DFT results

[r2SCAN meta-GGA] amorphous indium gallium zinc oxide with an atomic ratio of In:Ga:Zn = 2:3:1, O atom (neighbours Ga at 1.82 Å (which has 4 O), In at 2.06 Å (6 O), In at 2.20 Å (4 O); 2.41 Å from the defect) at an O vacancy with one H 2.6 Å away (charge -1; as H on metal; the missing O was bonded to 3 In; the metals nearest to the vacant site are In at 1.5 Å, In at 2.0 Å, In at 2.3 Å, Ga at 3.1 Å and Zn at 3.2 Å) (remark: such values missed their lab check; a learned potential made the glass; metals trap two of the electrons, and in HSE06 such forms are almost never as stable as charge +1): nuclear quadrupole coupling constant C_Q of ¹⁷O = 4.45 MHz, EFG asymmetry parameter η = 0.53
[r2SCAN+rVV10] Hf0.5Zr0.5O2 in the tetragonal P42/nmc structure with Pr replacing 6.25% of the cations, charge-balanced by vacancies on 1.56% of the O sites, σ = 0, single SQS configuration, Hf15Zr15Pr2O63 (remark: the tetragonal cell is distorted, and is tetragonal only on average): effective number of nearest neighbors of Pr = 7.2, mean bond length around Pr = 2.393 Å, effective number of nearest neighbors of Hf = 6.4, mean bond length around Hf = 2.127 Å, effective number of nearest neighbors of Zr = 6.7, mean bond length around Zr = 2.157 Å
[rev-vdW-DF2//r2SCAN+rVV10] O adsorbed on clean InP(110), coverage 16.3 nm⁻², removal of one surface atom as In(g), surface area of 1.47 nm² per cell (remark: not checked against measurements; a rebuilt layer, which a real surface needn't reach; an upper bound): energy required for removal at the least strongly held site found, any ligands being taken from the surface = 6.73 eV
[r2SCAN meta-GGA] amorphous gallium zinc oxide with an atomic Ga:Zn ratio of 5:1, O atom (neighbours Ga at 1.82 Å (which has 3 O), Ga at 1.82 Å (4 O), Zn at 2.17 Å (4 O); 2.9 Å from the defect) at an O vacancy with one H 2.3 Å away (charge 0; as H on metal; the missing O was bonded to 3 Ga; the metals nearest to the vacant site are Ga at 1.8 Å, Ga at 2.0 Å, Ga at 2.2 Å, Ga at 3.1 Å and Zn at 3.4 Å) (remark: a learned potential made the glass; this form is never the stable one in HSE06): local s spin magnetization inside the PAW sphere = 0.004 electrons, spin-up minus spin-down p occupancy of the atom's PAW sphere = 0.057 electrons
[r2SCAN+rVV10] DMA/ZrN(100), bare surface, molecularly adsorbed at 0.73 per nm²: energy cost of deforming the surface to its adsorbed geometry = 0.05 eV, distortion energy of the adsorbate, E_dist,ads = 0.02 eV, interaction energy (E_int) of the distorted fragments, adsorbate and surface = -1.30 eV, nonlocal dispersion contribution to the adsorption energy = -0.32 eV
[ωB97M-V//ωB97X-D3(BJ) (ωB97X-V for some structures)] the product complex of the gas-phase ligand exchange WH3(O)Cl + SiH4 → WH4(O) + SiH3Cl, singlet (remark: not checked against measurements): enthalpy minus the summed enthalpies of the isolated reactants, all at 298 K = 13.9 kJ/mol
[r2SCAN with HSE06 band edges] ferroelectric SrBi2Ta2O9, Mo dopant on a Ta site (remark: such peaks were too low in GaN): peak emission energy E_em for hole capture at charge 0 (if radiative) = 1.82 eV
[r2SCAN meta-GGA] cubic TiN (Fm-3m, no. 225), Cd dopant on a N site, chemical potentials bounded by the elemental phases or spontaneous vacancy formation, competing compounds not considered (remark: not checked against measurements): heat of solution of bulk cadmium at the Ti-rich limit = 7.68 eV, heat of solution of bulk cadmium at the N-rich limit = 9.89 eV
[HSE06 hybrid DFT] interstitial O near the interface of HfO2/SiO2 on Si(001), 0.6 Å into the Si from interface 1, the upper (001) face of Si against SiO2, bonded to 2 Si at charge 0, bonded to 2 Si at charge -2 (remark: one site in one model; one charge is only metastable; its rebonding leaves an atom further out short of a bond; not converged with the cell's size; its depth differs with its charge; this method missed its lab check): total mass-weighted displacement, -1/-2 = 2.5 amu^½ Å
[harmonic transition-state theory on optB88-vdW//rev-vdW-DF2] reaction Mo((CH3)3CN)2(N(CH3)2)2* → Mo((CH3)3CN)2(N(CH3)2)* + N(CH3)2* on Si-terminated tetragonal MoSi2(112) precovered with 3.6 I per nm², in-plane cell area 1.65 nm² (remark: the same calculation in rev-vdW-DF2 missed its lab check on clean surfaces' barriers; any barrier to entering the layer is left out; no saddle was found on the path; may be too fast, as any rise to the separated fragments isn't counted): base-10 logarithm of the reaction probability per incident gas molecule at 300 °C, if not blocked by the layer = 0.0
[HSE06 ΔSCF on r2SCAN geometries] m-HfO2, pair made of a W dopant on a Hf site and a Zr dopant on a Hf site, charge +2, atom: O with 1 W at 1.87 Å, 1 Hf at 2.20 Å and 1 Zr at 2.28 Å, 1.9 Å from the defect (remark: such values missed their lab check): oxygen 1s core-electron binding energy minus its value at the same site in the defect-free lattice = 1.42 eV, O 1s core-level shift with respect to the site-averaged pristine bulk value = 1.16 eV
[HSE06 hybrid DFT] ZnO, Tc dopant on a Zn site, lowest-energy configuration for each charge state (remark: not checked against measurements): relaxation volume ΔV_rel of the +1 charge state, Fermi energy at the valence band edge = 10.3 Å³, relaxation volume in charge state +1 with the Fermi level at the conduction band minimum = 12.9 Å³, sensitivity of the defect formation energy to biaxial tensile strain in the (001) plane, charge state +1, electron chemical potential at the VBM = -201 meV/%, dE_f/dε for uniaxial stress ∥ [100] (ε > 0 in tension, q = +1, E_F = E_VBM, min. over orientations) = -80 meV/%, strain coefficient of the formation energy (tension positive) for uniaxial loading along [100] with free lateral relaxation, most positive over orientations, charge +1, Fermi level at E_V = -45 meV/%